Simulation summary

Task: estimate the PBEsol result for ordered Sn0.2Si0.8C (P3m1, trigonal) (+0.8% (0001) biaxial strain).
Answer: E_strained − E_unstrained 2.209 meV atom⁻¹ and mean in-plane stress (negative in compression) 3.915 GPa

Task: estimate the PET-OMat-S (machine-learned potential) result for a sheet of Pt3Se4Te2 (+1% biaxial strain in its plane).
Answer: E_strained − E_unstrained 2.057 meV atom⁻¹ and average in-plane stress σ_2D (+ tensile, − compressive) 2.224 N/m

Q: What does rigid-ion Morse (force field) give for strontium stannate (Imma, orthorhombic) (-4.5% (001) biaxial strain)?
A: The E_strained − E_unstrained is 53.80 meV atom⁻¹ and the mean in-plane stress (negative in compression) is -15.30 GPa.

Task: estimate the rigid-ion Morse (force field) result for BaCaTi2O6 (P4/mmm, tetragonal) (+6.75% shear, axes [110] and [001]).
Answer: E_strained − E_unstrained 20.61 meV atom⁻¹ and shear component of the stress tensor 8.095 GPa

Q: What does PBEsol give for Ba2LaNbO6 (C2/m, monoclinic) (-3% (001) biaxial strain)?
A: The E_strained − E_unstrained is 16.32 meV atom⁻¹ and the mean in-plane stress (negative in compression) is -5.480 GPa.

Task: estimate the LDA result for GaAlAsSb (Pmm2, orthorhombic) (-1% (001) biaxial strain).
Answer: E_strained − E_unstrained 1.634 meV atom⁻¹ and mean in-plane stress (negative in compression) -1.054 GPa

Task: estimate the PET-OMat-S (machine-learned potential) result for Mn2IrCo (C2/m, monoclinic) (+2% (001) biaxial strain) (remark: not the ground state).
Answer: E_strained − E_unstrained 4.723 meV atom⁻¹ and mean in-plane stress (negative in compression) 2.899 GPa

Task: estimate the rev-vdW-DF2 result for ordered SnS0.25Se0.75 (Pm, monoclinic) (uniaxial strain ∥ [001]: +2%, transverse dimensions constant).
Answer: E_strained − E_unstrained 1.609 meV atom⁻¹ and uniaxial tensile stress (negative in compression) 0.978 GPa

Q: What does CHGNet 0.3.0 (machine-learned potential) give for Mg5Zn2O7 (R-3m) (-0.75% uniaxial strain along [11-20])?
A: The E_strained − E_unstrained is 0.308 meV atom⁻¹ and the uniaxial tensile stress (negative in compression) is -1.365 GPa.

Q: What does CHGNet 0.3.0 (machine-learned potential) give for Fe3Au3O8 (R32, rhombohedral) (-3% biaxial strain in (0001), no Poisson relaxation)?
A: The E_strained − E_unstrained is 20.32 meV atom⁻¹ and the mean in-plane stress (negative in compression) is -9.331 GPa.

Task: estimate the GFN1-xTB (tight binding) result for CuPt-ordered In0.5Al0.5P (R3m, rhombohedral) ([11-20] axis strained uniaxially by +0.75%).
Answer: E_strained − E_unstrained 0.326 meV atom⁻¹ and uniaxial tensile stress (negative in compression) 0.588 GPa

Task: estimate the PBEsol result for O3-NaCoO2 (R-3m) (+2% uniaxial strain along [1-100]).
Answer: E_strained − E_unstrained 3.067 meV atom⁻¹ and uniaxial tensile stress (negative in compression) 5.519 GPa